Computed values

Bi₃SbI₁₂ (R3, No. 146) / PBE+D3(BJ) / ΔH_mix relative to BiI₃ (R3̄) and SbI₃ (R3̄) 0.342 meV per atom